DFT results

compound & case & theory & remark & result \\
\hline
a-SiO$_{2}$ slab with 4.1 surface OH per nm² & reaction O-H* + Hf(NMe2)4 → O-Hf(NMe2)3* + HNMe2 (Hf(NMe2)4 = tetrakis(dimethylamido)hafnium) at a full inhibitor layer of (dimethylamino)dimethyl(octyl)silane (bound by SiMe2(nOct)(NMe2) + H* → SiC10H23* + C2H7N; 2.8 per nm²), supercell area of 1.45 nm² & HSE06-D3(BJ)//r²SCAN+rVV10 & not checked against measurements; a higher saddle may lie on the way; an unconfirmed saddle; one patch of a glass that a learned potential made; the slab has a lower form & transition-state energy relative to the separated reactants 1.99 eV; activation barrier from the adsorbed state 2.99 eV \\
a-Si$_{3}$N$_{4}$ with 4.3 NH$_{2}$/nm² and 4.3 NH/nm² & reaction Ru(acac)2(CO)2 → Ru(acac)2(CO)* + CO (Ru(acac)2(CO)2 = bis(acetylacetonato)dicarbonylruthenium), supercell area of 2.33 nm² & r²SCAN+rVV10 & one patch of a glass that a learned potential made; the saddle may be that of another motion; the slab has a lower form & d$_{TS}$(Ru–N) of the bond formed in the reaction 3.88 Å; Ru–C separation at the saddle point for the bond that breaks 3.20 Å; lower bound on the imaginary frequency of the transition state 41 cm^-1 \\
pristine amorphous HfO$_{2}$ & bis(ethylcyclopentadienyl)ruthenium adsorbed on a full inhibitor layer of aniline (bound by aniline → C6H6N* + H*; 1.7 per nm²), supercell area of 1.19 nm² & r²SCAN+rVV10 & not checked against measurements; crowded by its periodic images; one patch of a glass that a learned potential made & E$_{ads}$ of the molecule (negative = bound) -1.03 eV \\
bare W(110) & MoCl5 adsorbed on a full inhibitor layer of phenylphosphonic acid (bound by PhPO3H2 → PC6H6O3* + ½ H2; 2.0 per nm²), 1.48 nm² cell & r²SCAN+rVV10 & not checked against measurements; the adsorbed precursor is ionized, so this holds only at about one per cell & E$_{ads}$ of the molecule (negative = bound) -2.75 eV \\
bare Ru(0001) & reaction Ru(EtCp)2 → C14H17Ru* + H* (by C-H scission; Ru(EtCp)2 = bis(ethylcyclopentadienyl)ruthenium) at a full inhibitor layer of benzenethiol (bound by PhSH → C6H5S* + ½ H2; 1.9 per nm²), 1.57 nm² cell & r²SCAN+rVV10 & the inhibitors move aside, over an unknown barrier & TS bond length of the reacting C–H pair 1.59 Å; TS bond length of the reacting H–Ru pair 1.69 Å; TS bond length of the reacting C–Ru pair 2.23 Å \\
bare (111) face of copper & reaction C6H5S* + H2O → PhSH + OH* at a full inhibitor layer of benzenethiol (bound by PhSH → C6H5S* + ½ H2; 5.4 per nm²), surface cell area 1.48 nm², p = 10 Pa & transition-state theory on optB88-vdW//r²SCAN+rVV10 & r2SCAN+rVV10 missed its lab check on layers' densities and losses; includes a rearrangement of the surface; the loss may only thin the layer & log10(net TOF / s⁻¹) at 150 °C, without competing reactions -5.9; log10(net TOF / s⁻¹) at 250 °C, without competing reactions -4.5; log10(net TOF / s⁻¹) at 350 °C, without competing reactions -3.5; log10(net TOF / s⁻¹) at 450 °C, without competing reactions -2.8 \\
bare cubic TaN(100), distorted & reaction MoCl5 → MoCl4* + Cl*, 1.54 nm² cell, gas at 10 Pa & transition-state theory on r²SCAN+rVV10 & this method missed its lab check on sticking probabilities; from a constrained structure, not a true saddle; includes a rearrangement of the surface; the ideal slab's distortion is peculiar to this cell; with estimated vibrations & Arrhenius activation energy referenced to the adsorbed state at 250 °C 0.91 eV; log10(A / s⁻¹) for the reaction from the adsorbed state at 250 °C 12.6; log10 of the forward rate constant from the adsorbed state (s⁻¹) at 250 °C 3.8 \\
bare TiN(100) & reaction C2H5S* → C2H5* + S* at a full inhibitor layer of diethyl sulfide (bound by Et2S → C2H5S* + C2H5*; 2.2 per nm²), 1.78 nm² cell & optB88-vdW//r²SCAN+rVV10 & r2SCAN+rVV10 missed its lab check on layers' densities and losses; the products may lie far above their lowest places; the reference surface relaxed to a lower form & energy of reaction to the adsorbed products 0.66 eV \\
a-Al$_{2}$O$_{3}$ slab with 7.2 surface OH per nm² & reaction MoCl5 → MoCl4* + Cl* at a full inhibitor layer of FC6H4NH2 (bound by FC6H4NH2 + OH* → C6H5NF* + H2O; 3.6 per nm²), supercell area of 1.11 nm² & HSE06-D3(BJ)//r²SCAN+rVV10 & not checked against measurements; an unconfirmed saddle; one patch of a glass that a learned potential made; the slab has a lower form & transition-state energy relative to the separated reactants -0.13 eV; ΔE$_{TS}$, inhibited minus uninhibited surface, each at its best site 1.83 eV \\
bare (110) face of molybdenum & reaction C2H5* → C2H4 + H* at a full inhibitor layer of iodoethane (bound by EtI → C2H5* + I*; 2.6 per nm²), supercell area of 1.54 nm² & transition-state theory on rev-vdW-DF2//r²SCAN+rVV10 & r2SCAN+rVV10 missed its lab check on layers' densities and losses & Arrhenius activation energy E$_{a}$,f of the forward step, T = 250 °C 0.20 eV; base-10 logarithm of the forward rate constant in s⁻¹ at 250 °C 11.3; log10 k$_{r}$ (reverse reaction, k$_{r}$ in s⁻¹) at 250 °C 10.7; Arrhenius activation energy for product desorption into the gas phase at 250 °C 1.03 eV; lg(k$_{des}$/s⁻¹) for gaseous product desorption, T = 250 °C 7.4 \\
bare (110) face of tantalum & HfCl4 adsorbed on a full inhibitor layer of aniline (bound by aniline → C6H6N* + ½ H2; 2.4 per nm²), supercell area of 1.23 nm² & rev-vdW-DF2//r²SCAN+rVV10 & not checked against measurements & E$_{ads}$ of the molecule (negative = bound) -0.78 eV \\
bare (111) face of platinum & reaction Ru(acac)2(CO)2 → Ru(acac)(CO)2* + acac* (Ru(acac)2(CO)2 = bis(acetylacetonato)dicarbonylruthenium), supercell area of 1.67 nm² & r²SCAN+rVV10 & this method missed its lab check on barriers; a higher saddle may lie on the way; its electronic state is in doubt; the saddle may be that of another motion & transition-state energy relative to the separated reactants -2.04 eV \\